Relaxed structures from a DFT study of Mn on Zr's site at the I2 stacking fault on (0001) in Zr (P63/mmc)

They can include metastable forms and reference structures, such as a clean host or a free molecule. Learned potentials proposed many of the starting structures, and made any amorphous part.

A guest at one site (MnZr119, net moment 3.3 μB), relaxed in r2SCAN:
120
Lattice="9.7341 -5.62 0 0 11.24 0 -1.6224 -0.9367 25.819" pbc="T T T"
Zr 6.49 -3.749 2.559
Zr 1.62 -0.936 2.57
Zr 4.865 -0.933 2.566
Zr 8.106 -0.939 2.565
Zr -0.002 1.872 2.57
Zr 3.239 1.871 2.559
Zr 6.49 1.871 2.564
Zr 1.624 4.681 2.565
Zr 4.864 4.687 2.565
Zr 8.11 4.683 2.571
Zr -0.002 7.497 2.559
Zr 3.239 7.491 2.565
Zr 4.862 -2.809 5.128
Zr 8.115 -2.812 5.14
Zr 3.238 -0.003 5.141
Zr 1.615 2.807 5.141
Zr 4.868 2.811 5.128
Zr 8.108 2.814 5.141
Zr -0.002 5.616 5.128
Zr 6.491 5.616 5.141
Zr 1.621 8.436 5.14
Zr -0.003 -0.002 5.164
Zr 6.487 0 5.151
Zr 3.242 5.619 5.151
Zr 6.463 -3.737 7.703
Zr 8.113 -0.953 7.731
Zr 4.844 -0.94 7.731
Zr -0.007 1.823 7.75
Zr 3.26 1.883 7.704
Zr 6.492 1.885 7.731
Zr 1.608 4.666 7.731
Zr 4.879 4.681 7.732
Zr -0.006 7.467 7.702
Zr 3.229 7.505 7.73
Zr 1.575 -0.916 7.75
Zr 8.146 4.704 7.75
Zr 8.132 -2.851 10.303
Zr 4.868 -2.818 10.308
Mn -0.005 -0.001 10.314
Zr 3.189 -0.005 10.303
Zr 6.481 -0.002 10.302
Zr 1.588 2.766 10.303
Zr 4.853 2.803 10.308
Zr 8.129 2.852 10.304
Zr -0.006 5.626 10.308
Zr 3.239 5.618 10.302
Zr 6.533 5.616 10.304
Zr 1.594 8.471 10.303
Zr 8.139 -4.692 12.859
Zr 3.276 -1.883 12.907
Zr 6.513 -1.873 12.881
Zr 1.61 0.929 12.861
Zr 4.863 0.928 12.883
Zr 8.114 0.958 12.88
Zr 3.234 3.747 12.88
Zr 6.47 3.736 12.908
Zr 0.007 3.78 12.91
Zr 4.885 6.548 12.883
Zr 1.635 6.578 12.88
Zr 0.005 9.396 12.861
Zr 6.51 -3.75 15.456
Zr 1.624 -0.931 15.467
Zr 4.879 -0.936 15.48
Zr 8.116 -0.925 15.48
Zr 0.006 1.871 15.467
Zr 3.236 1.87 15.458
Zr 6.492 1.874 15.48
Zr 1.631 4.695 15.48
Zr 4.867 4.683 15.48
Zr 8.12 4.69 15.468
Zr 0.006 7.511 15.456
Zr 3.256 7.495 15.48
Zr 8.117 -4.681 18.058
Zr 3.247 -1.869 18.07
Zr 6.492 -1.875 18.061
Zr 1.624 0.938 18.058
Zr 4.869 0.941 18.061
Zr 8.116 0.941 18.061
Zr 0.004 3.748 18.068
Zr 3.248 3.746 18.062
Zr 6.494 3.75 18.07
Zr 1.623 6.561 18.062
Zr 4.873 6.559 18.06
Zr 0.003 9.37 18.056
Zr 6.491 -3.746 20.636
Zr 1.623 -0.935 20.639
Zr 4.87 -0.934 20.64
Zr 8.113 -0.936 20.639
Zr 0.002 1.876 20.639
Zr 3.246 1.874 20.636
Zr 6.49 1.876 20.64
Zr 1.624 4.686 20.64
Zr 4.869 4.685 20.64
Zr 8.115 4.685 20.639
Zr 0.001 7.496 20.635
Zr 3.247 7.495 20.639
Zr 8.111 -4.684 23.221
Zr 3.244 -1.873 23.223
Zr 6.489 -1.873 23.221
Zr 1.622 0.938 23.219
Zr 4.866 0.938 23.221
Zr 8.111 0.936 23.219
Zr 0 3.748 23.223
Zr 3.244 3.747 23.221
Zr 6.49 3.748 23.225
Zr 1.622 6.559 23.221
Zr 4.866 6.558 23.219
Zr -0.002 9.368 23.221
Zr 3.245 -3.746 25.801
Zr 6.49 -3.746 25.8
Zr -1.622 -0.935 25.804
Zr 1.623 -0.936 25.8
Zr 4.868 -0.936 25.803
Zr 8.111 -0.935 25.801
Zr 0 1.874 25.8
Zr 3.244 1.875 25.799
Zr 6.489 1.875 25.801
Zr 1.623 4.685 25.803
Zr 4.867 4.683 25.801
Zr -0.001 7.495 25.8

A guest at one site (MnZr119, net moment 3.8 μB), relaxed in r2SCAN:
120
Lattice="9.7341 -5.62 0 0 11.24 0 -1.6224 -0.9367 25.819" pbc="T T T"
Zr 6.507 -3.755 2.572
Zr 1.651 -0.938 2.566
Zr 4.872 -0.937 2.566
Zr 8.13 -0.946 2.556
Zr 0.029 1.872 2.566
Zr 3.261 1.864 2.603
Zr 6.495 1.871 2.566
Zr 1.639 4.66 2.566
Zr 4.884 4.662 2.566
Zr 8.126 4.674 2.555
Zr 0.018 7.486 2.572
Zr 3.262 7.487 2.556
Zr 4.883 -2.801 5.133
Zr 8.145 -2.828 5.134
Zr -0.01 -0.024 5.115
Zr 6.53 -0.024 5.117
Zr 8.111 2.792 5.134
Zr 0.031 5.601 5.133
Zr 3.26 5.64 5.116
Zr 6.489 5.601 5.135
Zr 1.64 8.439 5.135
Zr 3.259 0.029 5.181
Zr 1.672 2.781 5.182
Zr 4.85 2.781 5.18
Zr 6.502 -3.757 7.718
Zr 8.155 -0.965 7.721
Zr 1.608 -0.902 7.711
Zr 4.906 -0.903 7.711
Zr 0.04 1.816 7.711
Zr 6.475 1.816 7.711
Mn 3.258 1.863 7.727
Zr 1.686 4.675 7.71
Zr 4.824 4.67 7.711
Zr 8.093 4.655 7.72
Zr 0.013 7.482 7.718
Zr 3.259 7.517 7.721
Zr 3.257 0.016 10.237
Zr 1.659 2.785 10.237
Zr 4.856 2.785 10.237
Zr 4.889 -2.8 10.3
Zr 8.139 -2.839 10.298
Zr -0.011 -0.025 10.311
Zr 6.526 -0.026 10.313
Zr 8.11 2.781 10.298
Zr 0.035 5.606 10.299
Zr 3.257 5.636 10.312
Zr 6.479 5.605 10.298
Zr 1.627 8.439 10.298
Zr 8.128 -4.69 12.895
Zr 3.268 -1.859 12.859
Zr 6.519 -1.883 12.898
Zr 1.652 0.935 12.86
Zr 4.884 0.934 12.861
Zr 8.142 0.93 12.897
Zr 0.04 3.732 12.859
Zr 3.267 3.734 12.86
Zr 6.496 3.732 12.86
Zr 1.645 6.559 12.898
Zr 4.892 6.558 12.897
Zr 0.019 9.357 12.895
Zr 6.513 -3.753 15.488
Zr 1.646 -0.937 15.464
Zr 4.89 -0.937 15.465
Zr 8.146 -0.946 15.474
Zr 0.027 1.866 15.464
Zr 3.268 1.869 15.462
Zr 6.509 1.867 15.465
Zr 1.65 4.675 15.465
Zr 4.887 4.676 15.465
Zr 8.127 4.674 15.472
Zr 0.023 7.489 15.488
Zr 3.269 7.499 15.474
Zr 8.135 -4.69 18.065
Zr 3.265 -1.878 18.059
Zr 6.509 -1.878 18.065
Zr 1.643 0.93 18.06
Zr 4.886 0.931 18.06
Zr 8.129 0.929 18.066
Zr 0.021 3.739 18.059
Zr 3.265 3.739 18.061
Zr 6.509 3.74 18.059
Zr 1.644 6.549 18.065
Zr 4.885 6.548 18.066
Zr 0.021 9.362 18.065
Zr 6.509 -3.753 20.642
Zr 1.643 -0.941 20.639
Zr 4.887 -0.942 20.637
Zr 8.133 -0.945 20.64
Zr 0.022 1.866 20.639
Zr 3.264 1.866 20.641
Zr 6.508 1.867 20.638
Zr 1.643 4.677 20.637
Zr 4.886 4.676 20.638
Zr 8.131 4.676 20.638
Zr 0.02 7.487 20.642
Zr 3.263 7.489 20.64
Zr 8.131 -4.691 23.222
Zr 3.261 -1.88 23.221
Zr 6.506 -1.881 23.222
Zr 1.641 0.93 23.225
Zr 4.885 0.93 23.222
Zr 8.129 0.93 23.224
Zr 0.018 3.738 23.221
Zr 3.263 3.738 23.222
Zr 6.508 3.74 23.22
Zr 1.64 6.548 23.222
Zr 4.885 6.549 23.224
Zr 0.019 9.36 23.222
Zr 3.265 -3.752 25.802
Zr 6.51 -3.756 25.803
Zr -1.602 -0.943 25.799
Zr 1.64 -0.94 25.809
Zr 4.883 -0.943 25.799
Zr 0.022 1.864 25.809
Zr 3.26 1.864 25.81
Zr 6.507 1.864 25.803
Zr -1.601 4.677 25.802
Zr 1.641 4.673 25.8
Zr 4.883 4.676 25.802
Zr 0.017 7.488 25.802

A guest at one site (MnZr119, net moment 4.2 μB), relaxed in r2SCAN:
120
Lattice="9.7341 -5.62 0 0 11.24 0 -1.6224 -0.9367 25.819" pbc="T T T"
Zr 3.246 0.05 0.015
Zr 1.654 2.807 0.014
Zr 4.838 2.807 0.013
Zr 6.488 -3.732 2.55
Zr 1.611 -0.873 2.55
Zr 4.879 -0.875 2.549
Zr 8.131 -0.931 2.548
Zr 0.04 1.851 2.55
Mn 3.245 1.887 2.546
Zr 6.449 1.851 2.549
Zr 1.67 4.681 2.549
Zr 4.819 4.68 2.549
Zr 8.094 4.688 2.548
Zr 0.003 7.506 2.549
Zr 3.246 7.529 2.548
Zr 4.866 -2.771 5.114
Zr 8.134 -2.809 5.109
Zr -0.021 0.001 5.133
Zr 6.508 0.001 5.133
Zr 3.244 0.052 5.072
Zr 1.655 2.803 5.074
Zr 4.833 2.804 5.075
Zr 8.088 2.81 5.109
Zr 0.021 5.621 5.114
Zr 6.466 5.621 5.113
Zr 3.244 5.655 5.129
Zr 1.622 8.468 5.113
Zr 6.488 -3.735 7.688
Zr 1.633 -0.917 7.701
Zr 4.847 -0.917 7.702
Zr 8.104 -0.927 7.704
Zr 0.007 1.891 7.701
Zr 3.241 1.881 7.661
Zr 6.475 1.892 7.701
Zr 1.621 4.678 7.702
Zr 4.861 4.68 7.701
Zr 8.11 4.692 7.704
Zr -0.006 7.506 7.688
Zr 3.24 7.497 7.704
Zr 4.864 -2.804 10.285
Zr 8.105 -2.8 10.288
Zr -0.003 0.009 10.293
Zr 3.24 0.013 10.285
Zr 6.486 0.009 10.293
Zr 1.621 2.817 10.282
Zr 4.861 2.818 10.282
Zr 8.111 2.819 10.289
Zr -0.006 5.632 10.284
Zr 3.241 5.629 10.296
Zr 6.488 5.632 10.285
Zr 1.618 8.436 10.285
Zr 8.119 -4.669 12.882
Zr 3.252 -1.859 12.878
Zr 6.497 -1.86 12.883
Zr 1.629 0.951 12.884
Zr 4.876 0.952 12.882
Zr 8.121 0.95 12.883
Zr 0.009 3.761 12.879
Zr 3.253 3.76 12.882
Zr 6.496 3.762 12.879
Zr 1.628 6.572 12.883
Zr 4.876 6.573 12.883
Zr 0.009 9.38 12.882
Zr 6.498 -3.734 15.475
Zr 1.631 -0.923 15.474
Zr 4.874 -0.922 15.471
Zr 8.121 -0.923 15.473
Zr 0.008 1.888 15.474
Zr 3.253 1.888 15.476
Zr 6.497 1.887 15.473
Zr 1.63 4.697 15.471
Zr 4.874 4.698 15.473
Zr 8.12 4.698 15.471
Zr 0.007 7.509 15.475
Zr 3.253 7.509 15.473
Zr 8.117 -4.671 18.065
Zr 3.248 -1.861 18.064
Zr 6.493 -1.859 18.062
Zr 8.116 0.949 18.067
Zr 1.627 0.951 18.067
Zr 4.871 0.95 18.065
Zr 0.003 3.758 18.064
Zr 3.25 3.759 18.065
Zr 6.495 3.761 18.062
Zr 1.626 6.57 18.062
Zr 4.871 6.569 18.067
Zr 0.004 9.38 18.065
Zr 6.494 -3.732 20.641
Zr 1.625 -0.918 20.646
Zr 4.87 -0.923 20.637
Zr 8.115 -0.923 20.642
Zr 0.007 1.884 20.647
Zr 3.244 1.885 20.649
Zr 6.493 1.888 20.641
Zr 1.625 4.697 20.635
Zr 4.871 4.697 20.643
Zr 8.114 4.697 20.638
Zr 0.004 7.507 20.642
Zr 3.248 7.507 20.642
Zr 8.124 -4.663 23.221
Zr 3.234 -1.852 23.22
Zr 6.492 -1.861 23.219
Zr 4.859 0.956 23.22
Zr 8.113 0.952 23.231
Zr 0.003 3.748 23.22
Zr 3.245 3.749 23.22
Zr 6.489 3.759 23.219
Zr 1.624 6.57 23.218
Zr 4.871 6.571 23.231
Zr 0.013 9.388 23.221
Zr 1.624 0.95 23.262
Zr 3.249 -3.707 25.796
Zr 6.513 -3.746 25.8
Zr 4.886 -0.932 25.779
Zr 6.47 1.874 25.8
Zr -1.598 4.688 25.797
Zr 1.624 4.717 25.78
Zr 4.846 4.688 25.798
Zr 8.096 4.687 25.778
Zr 0.001 7.533 25.798

A guest at one site (MnZr119, net moment 4.3 μB), relaxed in r2SCAN:
120
Lattice="9.7341 -5.62 0 0 11.24 0 -1.6224 -0.9367 25.819" pbc="T T T"
Zr 8.099 -0.955 2.549
Zr 1.581 -0.913 2.51
Zr 4.834 -0.919 2.548
Zr -0.01 1.844 2.511
Zr 6.501 1.891 2.545
Zr 1.611 4.664 2.546
Zr 4.876 4.702 2.547
Zr 8.131 4.706 2.512
Zr 3.212 7.51 2.55
Zr 6.461 -3.731 2.564
Zr 3.253 1.889 2.567
Zr -0.01 7.478 2.566
Zr 4.857 -2.806 5.124
Zr 8.11 -2.813 5.121
Zr -0.011 0.004 5.078
Zr 3.221 -0.002 5.12
Zr 6.477 0.006 5.111
Zr 1.6 2.808 5.12
Zr 4.857 2.815 5.124
Zr 8.1 2.825 5.121
Zr -0.011 5.624 5.124
Zr 3.232 5.623 5.111
Zr 6.488 5.62 5.121
Zr 1.61 8.448 5.121
Zr 6.476 -3.745 7.714
Zr 1.605 -0.933 7.703
Zr 4.854 -0.937 7.709
Zr 8.098 -0.934 7.708
Zr -0.013 1.871 7.702
Zr 3.233 1.875 7.713
Zr 6.475 1.874 7.709
Zr 1.608 4.685 7.709
Zr 4.852 4.684 7.709
Zr 8.102 4.687 7.7
Zr -0.013 7.494 7.714
Zr 3.233 7.494 7.709
Zr 4.855 -2.81 10.303
Zr 8.101 -2.809 10.3
Zr -0.014 -0.001 10.296
Zr 3.233 0 10.299
Zr 6.477 0 10.298
Zr 1.609 2.81 10.299
Zr 4.854 2.809 10.303
Zr 8.099 2.81 10.299
Zr -0.012 5.62 10.303
Zr 3.232 5.621 10.298
Zr 6.476 5.62 10.299
Zr 1.611 8.431 10.3
Zr 8.112 -4.678 12.893
Zr 3.245 -1.866 12.895
Zr 6.491 -1.867 12.894
Zr 1.621 0.942 12.889
Zr 4.867 0.942 12.894
Zr 8.111 0.945 12.892
Zr 0.001 3.753 12.896
Zr 3.243 3.754 12.893
Zr 6.49 3.753 12.896
Zr 1.623 6.564 12.894
Zr 4.868 6.562 12.893
Zr -0.001 9.374 12.895
Zr 6.491 -3.739 15.485
Zr 1.622 -0.929 15.484
Zr 4.867 -0.93 15.489
Zr 8.11 -0.928 15.483
Zr -0.001 1.878 15.484
Zr 3.242 1.881 15.482
Zr 6.489 1.88 15.485
Zr 1.624 4.691 15.489
Zr 4.865 4.688 15.485
Zr 8.109 4.69 15.486
Zr 0 7.499 15.485
Zr 3.244 7.501 15.483
Zr 8.106 -4.682 18.083
Zr 3.238 -1.868 18.077
Zr 6.484 -1.868 18.078
Zr 1.617 0.943 18.073
Zr 4.861 0.943 18.077
Zr 8.106 0.943 18.073
Zr -0.006 3.753 18.076
Zr 3.238 3.752 18.078
Zr 6.488 3.755 18.084
Zr 1.617 6.563 18.077
Zr 4.861 6.562 18.071
Zr -0.01 9.376 18.081
Zr 6.492 -3.747 20.65
Zr 1.603 -0.936 20.65
Zr 8.105 -0.931 20.646
Zr -0.017 1.874 20.649
Zr 3.239 1.88 20.647
Zr 6.482 1.892 20.65
Zr 4.87 4.685 20.649
Zr -0.008 7.514 20.649
Zr 3.238 7.499 20.646
Zr 4.859 -0.929 20.66
Zr 1.613 4.689 20.66
Zr 8.106 4.69 20.691
Zr 3.215 -1.854 23.229
Zr 6.477 -1.891 23.229
Zr 8.103 0.922 23.21
Zr 1.631 0.953 23.21
Zr 4.88 0.954 23.231
Zr -0.009 3.728 23.231
Zr 3.255 3.767 23.23
Zr 1.591 6.574 23.228
Zr 4.84 6.573 23.212
Zr 8.102 -4.713 23.266
Zr 6.51 3.771 23.265
Zr -0.041 9.391 23.267
Zr 6.47 -3.79 25.796
Zr 8.1 -0.951 25.796
Zr 1.575 -0.897 25.796
Zr 4.857 -0.932 25.797
Zr 0.001 1.827 25.796
Zr 3.252 1.891 25.796
Zr 6.531 1.897 25.796
Zr 1.613 4.691 25.797
Zr 4.897 4.723 25.796
Mn 8.102 4.689 25.798
Zr -0.057 7.514 25.797
Zr 3.216 7.51 25.796
